First-principles data

- rhombohedral YOF (R-3m), Co on Y's site: DD-RSH-CAM (remark: this method missed its lab check on levels) no-phonon line energy for electron trapping by the defect in charge state 0 5.02 eV, structural relaxation energy after a defect of charge 0 captures an electron 1.82 eV, mean phonon energy ħω for electron capture at q = 0 68 meV, lower-bound estimate of the Huang–Rhys parameter S for electron trapping in charge state 0 26.7, classical barrier height E_b for radiationless electron capture at defect charge 0 1.40 eV, free-to-bound emission peak (radiative electron capture, initial q = 0) 3.20 eV
- silicon carbodiimide nitride (Si2CN4) (#41), La_Si defect: hybrid DFT (HSE06) (remark: the carriers may be the host's own; not checked against measurements) no-phonon line energy for electron trapping by the defect in charge state 0 4.65 eV, structural relaxation energy after a defect of charge 0 captures an electron 1.18 eV, mean phonon energy ħω for electron capture at q = 0 88 meV, classical barrier height E_b for radiationless electron capture at defect charge 0 2.56 eV, free-to-bound emission peak (radiative electron capture, initial q = 0) 3.47 eV, luminescence band width at room temperature for capture of an electron by the defect with charge 0 0.78 eV
- Ga7AlAs8 (F-43m), interstitial Zn, an ordered alloy: hybrid DFT (HSE06) (remark: a lower state may be missing; a charge may not be stable; this method missed its lab check on levels) zero-phonon line for hole capture in charge state +1 1.07 eV, d_FC (hole capture, initial charge state +1) 0.52 eV, E_em (radiative h⁺ capture, initial charge +1) 0.55 eV, PL band width W(300 K) for hole capture by the +1 state 0.39 eV
- YAl3N4 (#8), Ce_Al defect, an ordered alloy, on the 2a site with 4 N neighbours at a mean 1.96 Å: DD-RSH-CAM (remark: not checked against measurements) no-phonon line energy for electron trapping by the defect in charge state +1 2.17 eV, structural relaxation energy after a defect of charge +1 captures an electron 0.96 eV, mean phonon energy ħω for electron capture at q = +1 78 meV, lower-bound estimate of the Huang–Rhys parameter S for electron trapping in charge state +1 12.3, classical barrier height E_b for radiationless electron capture at defect charge +1 0.38 eV, free-to-bound emission peak (radiative electron capture, initial q = +1) 1.21 eV
- Mg3CdTe4 (#215), Ti_Cd defect, an ordered alloy: r²SCAN+rVV10 with HSE06 band edges (remark: this method missed its lab check on levels) no-phonon line energy for electron trapping by the defect in charge state +1 1.47 eV, structural relaxation energy after a defect of charge +1 captures an electron 0.29 eV, mean phonon energy ħω for electron capture at q = +1 25 meV, lower-bound estimate of the Huang–Rhys parameter S for electron trapping in charge state +1 11.9, classical barrier height E_b for radiationless electron capture at defect charge +1 1.18 eV, luminescence band width at room temperature for capture of an electron by the defect with charge +1 0.30 eV
- MgZn7Se8 (#216), Ge_Se defect, an ordered alloy, on the 16e site with 4 Zn neighbours at a mean 2.47 Å: r²SCAN with HSE06 band edges (remark: may be too deep) no-phonon line energy for electron trapping by the defect in charge state +1 1.82 eV, structural relaxation energy after a defect of charge +1 captures an electron 0.74 eV, mean phonon energy ħω for electron capture at q = +1 13 meV, lower-bound estimate of the Huang–Rhys parameter S for electron trapping in charge state +1 58.1, classical barrier height E_b for radiationless electron capture at defect charge +1 0.40 eV, luminescence band width at room temperature for capture of an electron by the defect with charge +1 0.47 eV
- Ga3AlP4 (P-43m), Nb on Al's site, an ordered alloy: r²SCAN with HSE06 band edges no-phonon line energy for electron trapping by the defect in charge state +1 1.58 eV, structural relaxation energy after a defect of charge +1 captures an electron 0.11 eV, luminescence band width at room temperature for capture of an electron by the defect with charge +1 0.18 eV
- zinc-blende ZnS (F-43m), vanadium (V, which isn't a vacancy) on Zn's site: r²SCAN with HSE06 band edges (remark: this method missed its lab check on levels) zero-phonon line for hole capture in charge state 0 1.93 eV, d_FC (hole capture, initial charge state 0) 0.47 eV, average phonon energy for hole capture in charge state 0 34 meV, S (Huang–Rhys, lower bound) for h⁺ capture at q = 0 13.8, ΔE_b (classical, nonradiative hole capture, q = 0) 1.12 eV, PL band width W(300 K) for hole capture by the 0 state 0.39 eV
- InAlP2 (#115), Sn_Al defect: hybrid DFT (HSE06) (remark: a lower state may be missing; a charge may not be stable; this method missed its lab check on levels) zero-phonon line for hole capture in charge state 0 2.08 eV, d_FC (hole capture, initial charge state 0) 0.35 eV, average phonon energy for hole capture in charge state 0 36 meV, S (Huang–Rhys, lower bound) for h⁺ capture at q = 0 9.7, ΔE_b (classical, nonradiative hole capture, q = 0) 2.18 eV, E_em (radiative h⁺ capture, initial charge 0) 1.73 eV
- tetragonal lead(II) titanate (#99), Mn_Ti defect: r²SCAN with HSE06 band edges (remark: this method missed its lab check on levels) no-phonon line energy for electron trapping by the defect in charge state 0 1.63 eV, structural relaxation energy after a defect of charge 0 captures an electron 1.19 eV, classical barrier height E_b for radiationless electron capture at defect charge 0 0.04 eV
- inverse spinel dizinc stannate (#91), Co_Sn defect: r²SCAN with HSE06 band edges (remark: this method missed its lab check on levels) zero-phonon line for hole capture in charge state -1 1.99 eV, d_FC (hole capture, initial charge state -1) 0.57 eV, average phonon energy for hole capture in charge state -1 63 meV, S (Huang–Rhys, lower bound) for h⁺ capture at q = -1 9.1, ΔE_b (classical, nonradiative hole capture, q = -1) 0.87 eV, PL band width W(300 K) for hole capture by the -1 state 0.49 eV